HSE06@PBE gives trigonal In2AlN3 (P3m1, No. 156) (+1.5% strain along the [0001] axis, no transverse cell relaxation) a computed smallest direct gap of 1.189 eV.
HSE06@PBE gives CsPbBr3 (I4/mcm) a computed smallest direct gap of 2.258 eV.
HSE06@PBE predicts that monoclinic GeSi13 (Cm, No. 8) (-1.6% strain applied along the [010] axis) has a computed smallest direct gap of 1.338 eV.
HSE06 gives monoclinic Cu2HgGeSeTe3 (Cm, No. 8) (+1.2% equibiaxial strain in (001)) (remark: doubtful) a computed smallest direct gap of 0.314 eV.
HSE06 predicts that monoclinic SrGaTaSe5 (C2/c, No. 15) has a computed smallest direct gap of 0.285 eV.
HSE06 predicts that HgZn3S3Te (P3m1) has a computed smallest direct gap of 0.753 eV.
HSE12s predicts that Zn4Sn3SiP8 (C2) (-1.2% biaxial strain in the (001) plane) has a computed smallest direct gap of 1.873 eV.
evGW0@r2SCAN predicts that tetragonal SrLi2O2 (I41/amd, No. 141) has a computed smallest direct gap of 5.232 eV.
HSE06 predicts that tetragonal HgTa2O6 (P42/mnm, No. 136) has a computed smallest direct gap of 3.961 eV.
rev-vdW-DF2 gives monoclinic SbSe2 (C2/m, No. 12) (initial structure: C2) a computed smallest direct gap of 0.547 eV.
HSE06@PBE gives monoclinic Ga5P3As2 (C2, No. 5) (-2% equibiaxial strain in (010)) a computed smallest direct gap of 2.218 eV. Experimentally, GaP0.6As0.4 (alloy, F-43m) has a smallest direct gap of 2.16 eV (polycrystal, 1e+17 carriers per cm³, 300 K, electroreflectance).
HSE06 predicts that monoclinic Pb3HfTi2O9 (Pm, No. 6) has a computed smallest direct gap of 3.482 eV.
HSE06+D3(BJ) predicts that monoclinic C5H8Cl8Ta2O5 (P21/c, No. 14) has a computed smallest direct gap of 4.082 eV.
HSE06 gives rhombohedral Mg3HgZnSe5 (R3m, No. 160) a computed smallest direct gap of 1.612 eV.
GW (G0W0@r2SCAN) predicts that orthorhombic PdSnS (Pca21, No. 29) has a computed smallest direct gap of 0.733 eV.
r2SCAN0 gives tetragonal Bi4Ti3O12 (at p = 7.5 GPa) a computed smallest direct gap of 4.867 eV.